With rev-vdW-DF2 with HSE06 band edges, we obtain for Pd on Hf's site in HfZrO4 (P-1) (an ordered alloy, with the pure elements as reservoirs) (remark: not checked against measurements) a ΔH_f (E_F = E_VBM + E_g/2) of 10.24 eV and a preferred defect charge q with the electron chemical potential at mid-gap of -2 e.

With r²SCAN ΔSCF on r²SCAN+rVV10 geometries, we obtain for a C atom (in C2H6GaO; bonded to 3 H and C) of the adsorbed product of the step O-GaEt2* + H2O → O-GaEt(OH)* + C2H6 (earlier: GaEt3 binds at O-H and loses Et as C2H6) on hydroxylated bixbyite In₂O₃(111) substrate with 3.4 × 10¹⁴ bridging OH groups/cm² (θ = 0.56 nm⁻²) (remark: not checked against measurements; the product may have lower forms) a C 1s BE shift from TEGa vapor (reference atom: C bonded to 3 H and C) of -1.32 eV, an initial-state part of the C 1s shift (relative to C bonded to 3 H and C in gaseous GaEt3) of -0.41 eV and a relaxation (final-state) contribution to the C 1s core-level shift relative to C bonded to 3 H and C in gaseous Ga(C2H5)3 of -0.91 eV.

With r²SCAN on PBEsol geometries, we obtain for a-Ru₃₆Si₂₄O₄₀ (melt-quench model) (remark: its elements have begun to separate, so it may depend on the cell's size; a learned potential made the glass) a DOS at E_F of 0.41 states/(eV atom).

Calculations on the vacancy-silicon pair (Vac_{N}–Si_{B}) in cubic BN (charge -1, spin 1/2, about C1 symmetry, nucleus: B with 4 N at 1.55 to 1.57 Å, 2.48 Å from the atom with the most spin) with hybrid DFT (HSE06) (remark: in a test radical the isotropic part was over 25% off the all-electron value) yield a smallest-magnitude ¹¹B A-tensor principal component of 11.1 MHz, an intermediate-magnitude principal value of A(¹¹B) of 11.5 MHz, a ¹¹B hyperfine tensor eigenvalue of largest magnitude of 17.0 MHz and a core spin-polarisation contribution to the ¹¹B Fermi contact term of -1.48 MHz.

With DFT (r2SCAN), we obtain for the silicon-calcium pair (Si_{Al}–Ca_{Al}) in w-AlN (charge 0, C1 symmetry, local vibrational mode: the only one, mainly a stretch of N-Si) (remark: may lie within the host's longitudinal optical band) a normalized kinetic energy distribution (KED) weight in the mode for a neighboring N atom 1.71 Å away from the defect's Si of 0.62 and a fractional contribution of the defect's silicon atom to the kinetic energy of the mode of 0.18.

With optB88-vdW on rev-vdW-DF2 geometries, we obtain for an ordered monolayer of the alcohol C18H38O (R-OH → RO* + ½ H2, R = octadecyl) on bare RuAl(110) (3.99 molecules per nm², 1 per cell) (remark: not checked against measurements; r2SCAN+rVV10's magnetism here may be an artefact; noisy by about 0.05 eV) a work function of the surface without the monolayer of 4.91 eV.

With RPBE + harmonic transition-state theory on rescaled r²SCAN geometries and vibrations, we obtain for S migration by the interstitial mechanism in Ni3Al (Pm-3m) (under 1 bar each of H2S and H2, as if the solution stayed dilute and no compound formed) (remark: not checked against measurements; run without spin, though r2SCAN would give the crystal moments) a base-10 logarithm of the permeability in atoms per meter per second at 100 °C of -21.1, a base-10 logarithm of the permeability in atoms per meter per second at 400 °C of -2.7 and a base-10 logarithm of the permeability in atoms per meter per second at 800 °C of 5.9.

Calculations on Sc on Zr's site in monoclinic ZrO2 (P21/c) (net spin 1 μB at charge 0 and 0 μB at charge -1) with HSE06 + one-dimensional multiphonon theory (remark: the same atoms are lower as another defect; the carrier changes its orbital on the way; the host also self-traps holes; from an extrapolated curve; near or past the s-wave limit, so it only shows fast capture; such values missed their lab check badly, and real capture can be far faster) yield a hole capture cross section by direct multiphonon emission at room temperature for the defect in charge state -1 of 2.6e-13 cm², a hole capture cross section by direct multiphonon emission at 150 K for the defect in charge state -1 of 3.6e-13 cm², a hole capture cross section by direct multiphonon emission at 450 K for the defect in charge state -1 of 2.2e-13 cm², a direct multiphonon rate coefficient for hole capture at room temperature into the defect with initial charge q = -1 of 1.7e-06 cm³/s and a thermal activation energy of σ_p near 300 K, hole capture by the defect in charge state -1 of -0.01 eV.

With r²SCAN with a full core hole, we obtain for an O atom (neighbours Ga at 2.08 Å (which has 5 O), In at 2.14 Å (6 O), In at 2.19 Å (6 O), In at 2.22 Å (6 O)) in amorphous In-Ga oxide (In:Ga = 2:1) (defect-free, quenched sample 6, 1 eV broadening, energy scale calibrated to ZnO's measured peak) (remark: such values missed their lab check; a learned potential made the glass) a rising-edge energy at 0.25 Mb in the O K-edge absorption spectrum of 531.87 eV, a centre of gravity of the oxygen K-edge X-ray absorption spectrum over 528–548 eV of 538.36 eV, an O K-edge NEXAFS peak position (1st of 3) of 533.6 eV, an E_peak (O K-edge XAS, 2nd of 3 peaks) of 538.4 eV and an energy of the 3rd of 3 absorption maxima at the oxygen K edge of 546.4 eV.

Calculations on the reaction SiH3N(CH3)2* → N(CH3)2* + SiH3* on Ni-terminated δ-Ni2Si(100) (axes b < a < c) precovered with 2.9 PF3 per nm² (slab cell with a surface area of 1.05 nm²) with harmonic transition-state theory on optB88-vdW//rev-vdW-DF2 (remark: the same calculation in rev-vdW-DF2 missed its lab check on clean surfaces' barriers; the layer rearranges into a higher form than its reference, and a lower one may exist; an adsorbed state may be short-lived; it may split as it lands; may be too fast, as any rise to the separated fragments isn't counted) yield a log10 of the forward rate constant in s⁻¹ at 200 °C of 4.2, a log10 of the forward rate constant in s⁻¹ at 300 °C of 5.7 and a log10 of the forward rate constant in s⁻¹ at 400 °C of 6.8.

Calculations on a substitutional osmium impurity at the gallium site in ZB AsGa (charge 0, spin 1/2, about C3v symmetry, nucleus: As with 4 Ga at 2.45 to 2.46 Å, 6.24 Å from the atom with the most spin, mean of 3 alike) with r²SCAN on HSE06 geometries (remark: sensitive to the k-mesh) yield a ⁷⁵As nuclear quadrupole coupling constant of 6.57 MHz and a net spin within the atom's Voronoi cell of 0.021 electrons.

With r²SCAN on r²SCAN+rVV10 geometries, we obtain for a free-standing (100) film of 6 cation layers cut from α-PbO2-type (Pbcn) TiO2 (indexed on a 4.5 × 5.5 × 4.9 Å cell, with 1 H2O taken up on each face per 27 Å² cell) (remark: the same calculation in r2SCAN+rVV10 missed its lab check) a surface energy σ (mean of both faces, relative to the crystal and free H2O at 0 K) of 0.59 J m-2 and an E_ads per H₂O on the clean slab (negative if exothermic) of -1.490 eV.